DFT results

Crystal; Symmetry; Case; Method; Remark; Result
Ni3Ag3Sn2; Pmm2; -; HSE06; -; density of states within about 0.4 eV of the Fermi level 0.395 states/eV per atom
Sr6Sb3O2; -; (101) film, about 15 Å thick (on the ordered crystal's own axes); PBEsol; -; work function 3.05 eV
PtNiCu3; Imm2; (110) surface, 6.3 Å film; HSE06; -; work function 4.99 eV
HfZr3N2; Cmmm; neutral N vacancy defect (site 1 of 3), 24 atoms per supercell; BEEF-vdW; -; density of states within about 0.4 eV of the Fermi level 0.617 states/eV per atom
Cs2MgCrH6; P-3m1; -; LDA; -; net moment 0.20 μB per atom
Co5Pt2(001) surface; C2/m; 11.4 Å thick; PBEsol; -; "density of states within about 0.2 eV of the Fermi level 1.106 states/eV per atom; spin polarisation near the Fermi level -72.01 %; largest spin moment on one atom 2.023 μB"
HgZn5S3Te3; P3m1; Al substituting for Zn (site 1 of 5), 1 out of 15; HSE06; doubtful; "net spin moment of the cell 0.000 μB; largest spin moment on one atom 0.000 μB"
Mg15Si; P-6m2; neutral Mg vacancy defect (site 2 of 5), Si-rich limit, 48-atom supercell; HSE06; doubtful: it includes the strain energy of another functional's geometry; defect formation energy 0.79 eV
Ga4P3As; R3m; Cd substituting for Ga (site 6 of 8), 1 out of 24; r²SCAN; -; "lattice constant a 3.905 Å; lattice constant c 76.44 Å; mean distance from the doped site to its 4 nearest neighbours 2.512 Å; change in volume per atom 0.872 %"
Mg2Pd2Ga3; -; thin (001)-oriented layer, thickness ≈ 12 Å, indices referred to the ordered cell, In substituted for the outermost Ga; SCAN+rVV10; -; density of states within about 0.2 eV of the Fermi level 0.438 states/eV per atom
SrMgSn(010) surface; Pnma; 9.7 Å thick; PBEsol; -; work function 3.15 eV
WTiO4(110) surface; I41md; 11.9 Å thick; LDA; -; calculated band gap 0.00 eV
Hf2Se; -; thin (0001)-oriented layer, approx. thickness 12 Å, Sn instead of the outermost Hf; LDA; doubtful; work function 3.55 eV
ScCo6Ge4Si2(10-11) surface; P6/mmm; 3.7 Å thick; r²SCAN; -; "mean distance to the nearest neighbour 2.287 Å; distance between the film's outermost nuclei 4.420 Å; shortest distance between two atoms 2.229 Å"
MnFe4(010) surface; Fmmm; 3.9 Å thick; PBEsol; doubtful; "mean distance to the nearest neighbour 2.342 Å; distance between the film's outermost nuclei 1.987 Å; shortest distance between two atoms 2.160 Å"
Fe2AlB2; P4/mbm; (100) surface, 8.3 Å film; HSE06; doubtful; work function 4.73 eV
W2SeTe3; P-6m2; Fe substituting for W (site 1 of 3), 1 out of 12; rVV10; -; calculated gap between filled and empty levels 0.000 eV
MgNi6Ge6; P6/mmm; (10-11) surface, 3.8 Å film; LDA; doubtful: it includes the strain energy of another functional's geometry; surface energy 1.43 J/m²
Co4NiAl5(110) surface; P4/mmm; 6.0 Å thick; SG4; doubtful: it includes the strain energy of another functional's geometry; surface energy 2.39 J/m²
MgZnGa4O8; C2/m; neutral O interstitial, 28-atom supercell, elemental reference states; PBEsol; -; defect formation energy 2.30 eV
CrAl7; Fm-3m; neutral Cr-on-Al antisite (next to 12 Al), 32 atoms per supercell; PBEsol; -; "mean outward shift of the defect site's first shell of neighbours -0.045 Å; largest shift of a host atom 0.045 Å"
SrIrZn2(10-10) surface; P63/mmc; 11.2 Å thick; r²SCAN; -; surface energy 1.09 J/m²
Sc5FeZn4(110) surface; P4/mmm; 4.6 Å thick; SevenNet-l3i5 (machine-learned potential); -; surface energy 0.79 J/m²
Sr2ScRuO6; R-3; neutral O vacancy defect, 30-atom supercell, elemental reference states; HSE06; "not the ground state; doubtful: it includes the strain energy of another functional's geometry"; defect formation energy 3.79 eV